First-principles data

HISS run on oxygen-vacancy–nitrogen complex near the interface of o-HfO2(100) grown on a-SiO2, in o-HfO2, 0.7 Å away from interface 1 (remark: one site in one model; a metastable level in HSE06; the defect moves or rebonds away from this site; includes a wider rearrangement of the stack; a nearby site is lower; a lower state of another sort isn't counted; the same calculation in HSE06 missed its lab check) finished: transition level above valence band of orthorhombic HfO2 (+4/+3) = 2.01 eV